Computed values

V5GaC2 [Immm], (001) surface | r²SCAN | surface energy: 2.43 J/m2
(001) C5Ta6 surface [Cmmm] | r²SCAN | surface energy: 1.86 J/m2
Li2S16Si4V7 [P1], gap: HSE06, wavelength: 589, thickness: 500 | r2SCAN+rVV10 | computed Kane parameter E_p for the transition across the lowest direct bandgap: 0.00 eV
Ca3MgS4 [Cmmm] | HSE | computed E_g (direct): 3.56 eV
SiTaTe [P4/nmm] | r²SCAN | mass per unit volume: 8.59 g/cm^3 | energy above the convex hull of competing phases: 59 meV atom⁻¹ | energy of cohesion: 5.39 eV per atom | total density of states (TDOS) at E_F: 0.38 per eV per atom
Pb3SnTe4 [Pm-3m] | HSE (remark: without spin-orbit coupling) | computed energy gap: 0.36 eV
BaHNaO [F-43m] | r2SCAN+rVV10 | formation energy: -1.43 eV per atom
BrCuH6N2 [C2/c] | r2SCAN+rVV10 | formation energy: -0.44 eV per atom
Be8Ge8NP15 [P1] | r²SCAN | formation energy: -0.32 eV per atom
GaLa8O32Ta6Tc [P1] | r2SCANh | total magnetic moment per atom: 0.00 μ_B/atom
CoPtRh [P3m1] | r²SCAN (remark: the magnetic order is undecided) | largest local moment: 2.22 μB | J_s: 0.00 T | absolute DOS spin polarization at E_F: 0.00 % | energy change from FM to the most stable non-FM ordering: -3 meV per magnetic atom
N18Rb5Ti12 [P2/m] | r²SCAN | shear modulus μ: 55 GPa | modulus of elasticity: 146 GPa
F2I3InRb2 [P4/mmm] | r2SCAN+rVV10 | total magnetic moment per atom: 0.00 μ_B/atom
Cs24PdSe35Th12 [Cm] | HSEsol | total magnetic moment per atom: 0.00 μ_B/atom
CaGeN2 [I-42d] | r²SCAN | mass per unit volume: 4.45 g/cm^3 | energy of cohesion: 4.68 eV per atom
Mo2O3 [Pbca] | r2SCAN+U | largest local moment: 1.71 μB | J_s: 0.00 T
(211) antiperovskite OSnSr3 surface | r2SCAN+rVV10 | surface energy: 0.92 J/m2
N12Sc5Ta6 [R-3m] | GGA-PBEsol | compression modulus: 295 GPa
BCsO2 [P4_12_12] | r2SCAN+rVV10 | total magnetic moment per atom: 0.00 μ_B/atom
Ba15EuSc16O40 [Pm] | r²SCAN | shear modulus μ: 53 GPa | modulus of elasticity: 137 GPa
As4BGa3 [Pmn2_1] | r²SCAN | shear modulus μ: 60 GPa | modulus of elasticity: 145 GPa
Zn2TiO4 [P4122] | HSE | computed energy gap: 4.24 eV [experiment: Zn2TiO4 (cubic inverse spinel, Fd-3m): optical gap 3.44 eV (direct Tauc plot, phase assigned within multiphase powder, diffuse reflectance Tauc plot)]
(11-22) BaO3Re surface [P6_3/mmc] | r²SCAN | IP: 3.52 eV
(001) GaGe3Sb3TeTi4 surface [P4/nmm] | RPBE | DFT (RPBE) adsorption energy for Cl*: -0.46 eV